{"formula": "SrGeNb2O8", "sg": "C2/m", "xc": "DFT-HSE06", "computed electronic band gap [eV]": 5.6}